Computed values

r2SCAN+rVV10 on rev-vdW-DF2 geometries predicts that an ordered monolayer of the phosphonic acid C6H2F5O3P (R-PO(OH)2 → RPO3H* + H*, R = pentafluorophenyl, H* on a surface anion) on pristine (10-10) surface of wurtzite ZnO (1-molecule cell, 2.98 molecules/nm²) (remark: not checked against measurements) has a ΔE_rxn per molecule (vs uncoated surface + gas, negative if favourable) of -3.89 eV.
LAK on r2SCAN geometries predicts that Ga-site-doped GaN (P63mc, [Al]/([Al]+[Ga]) = 6.25%, N_Al = 2.7×10²¹ cm⁻³) (neutral dopants in a periodic supercell, undoped r2SCAN lattice parameters, without SOC) (remark: not checked against measurements) has an impurity potential seen by electrons 1.21 eV from EC at a crystal momentum transfer of 0.61 Å⁻¹ (rms matrix element × V_cell) of 20 eV Å³.
HSE06 (partly with r2SCAN force constants) + T-matrix and Boltzmann transport gives an arsenic atom occupying an oxygen lattice site in monoclinic HfO2 (P21/c, monoclinic) (O_3c site, defect charge +1, As relaxed to an interstitial-like position next to the vacated site, n_def = 1×10²⁰ cm⁻³, without scattering by free carriers, averaged over x, y and z) (remark: the same calculation in r2SCAN missed its lab check on dopants that give free carriers; the host's anharmonic force constants fit less well than usual) a lattice thermal conductivity at 300 K with defect scattering from the mass difference only of 12.5 W m-1 K-1.
ωB97M-V with measured sublimation enthalpies and rev-vdW-DF2's formation energy of the solid predicts that the reaction TiF4(g) + 16/3 SiH4(g) → TiSi2(s) + 1/3 SiHF3(g) + 3 SiH3F(g) + 6 H2(g) (remark: this method missed its lab check) has a heat of reaction at 298 K (ΔH) of -1.88 eV.
rev-vdW-DF2 predicts that the band of the Si-O stretch of OH bonded to Si (mixed with the motion of the slab's own bonds; the lower in wavenumber of 2 such; one mode per cell) at the reacting site before the step O-H* + O-MoOCl3* → (O)2MoOCl2* + HCl (earlier: MoOCl4 binds at O-H and loses Cl as HCl) on amorphous SiO2 with 4.1 OH/nm² (cell covering 1.5 square nanometres) (remark: one small patch, and a learned potential made the glass) has a d_avg of the bonds involved in the stretching mode of 1.634 Å.
r2SCAN-D4//ωB97X-D3(BJ) gives the gas-phase ion-pair formation e⁻ + Co(CO)(NO)(py) → Co(CO)(NO)⁻ + pyridine⁺ + e⁻ (py: pyridine) (remark: not checked against measurements) a 0 K thermochemical threshold energy of 8.80 eV.
HISS predicts that a cadmium–vacancy defect pair (Cd_Ga–Va_Ga) in alpha-GaN (spin-polarized, total moment 2 μB at charge state +2 and 1 μB at charge state +1) (remark: the same atoms are lower as another defect; such values missed their lab check) has a lattice relaxation energy in charge state +2, starting from the relaxed structure of charge state +1 of 0.76 eV, an electron–phonon coupling strength (Huang–Rhys factor) in charge state +2, from the geometry of charge state +1 of 19, an effective harmonic phonon energy of the q = +2 potential energy curve in the +2/+1 configuration coordinate diagram of 35 meV, a lattice relaxation energy in charge state +1, starting from the relaxed structure of charge state +2 of 0.77 eV, an electron–phonon coupling strength (Huang–Rhys factor) in charge state +1, from the geometry of charge state +2 of 19 and an effective harmonic phonon energy of the q = +1 potential energy curve in the +2/+1 configuration coordinate diagram of 36 meV.
optB88-vdW//rev-vdW-DF2 predicts that the reaction H2* → 2 H* on Rh(211) precovered with 2.2 hfac per nm² (1.78 nm² cell, hfac: hexafluoroacetylacetonate) (remark: the same calculation in rev-vdW-DF2 missed its lab check on clean surfaces' barriers; the layer rearranges into a lower form than its reference; the search may have missed a lower arrangement of the layer) has a reverse reaction barrier with respect to separately adsorbed products of 0.61 eV.
RPBE//r2SCAN+rVV10 gives the ligand transfer F* + Sn(acac)2 → acac* + SnF(acac), which hands acac to a top Ga atom (originally bonded to 5 F) on amorphous GaF3 (simulation cell with a 1.39 nm² cross-section parallel to the surface) (remark: not checked against measurements; one site of one small amorphous model) an energy of the most stable bound state found, relative to the separated reactants of -1.26 eV and a ΔE_reaction, most strongly bound state found to noninteracting products of 0.37 eV.
HSE06 gives a gallium–hydrogen defect pair (Ga_As–H_i) in zinc-blende GaAs (F-43m, cubic) (spin-polarized, total moment 1 μB at charge state 0 and 0 μB at charge state -1) an E(0/-1) - E_VBM of 0.46 eV and an E_CBM - E(0/-1) of 0.89 eV.
optB86b-vdW on r2SCAN geometries gives Os on Rh's site in RhSi (Pnma) (remark: not checked against measurements) a heat of solution of osmium (references: bulk Os and bulk Rh) of 1.02 eV.
r2SCAN with semicore states gives an O atom (bonded to 2 In and 2 Zn at 2.01 to 2.24 Å) in In-Zn-O in the amorphous phase (In:Zn at. ratio 1:2) (sample 3, generated by quenching, no defect introduced) (remark: such values missed their lab check; a learned potential made the glass) a ¹⁷O quadrupolar coupling constant C_Q of -1.39 MHz.